DFT results

VTlK2O4 [Ccc2] was studied in r²SCAN, where its density equals 4.53 g/cc and its atomisation energy per atom equals 4.58 eV atom⁻¹. Rb2BaHfO4 [P2/c] was studied in r²SCAN, where its density equals 6.25 g/cc and its atomisation energy per atom equals 5.34 eV atom⁻¹. Within HSE, Al3BN4 [I-42m] is found to have a calculated band-gap energy of 4.25 eV. Within r²SCAN+U, BaCrO6Te [P21] is found to have a V/N of 17.1 Å^3/atom. HfCdRbF7 [Cmcm] was studied in HSE, where its calculated minimum direct band gap equals 7.44 eV. Within r²SCAN, Na6O(SO3)(SO4) [R3m] is found to have a magnetic moment per atom of 0.00 μB/atom. HgFeF6 [P-1] was studied in r²SCAN+U+rVV10, where its V/N equals 13.3 Å^3/atom. AgCs2Sb [Cmcm] was studied in HSE, where its calculated minimum direct band gap equals 1.75 eV, its density equals 4.75 g/cc and its decomposition energy (negative if stable) equals -115 meV per atom. Within r²SCAN, Mg2NCl [R-3m] is found to have a density of 2.79 g/cc and an atomisation energy per atom of 3.72 eV atom⁻¹. Within r²SCAN+U, Na3CoCl6 [R-3] is found to have a V/N of 24.1 Å^3/atom. Within r²SCAN, WLa3N5 [I4/mcm] is found to have a calculated band-gap energy of 1.08 eV. Within r²SCAN, Zn2Ca2P2Te [R-3m] is found to have a high-frequency dielectric constant ε_∞ (r2SCAN) of 8.56.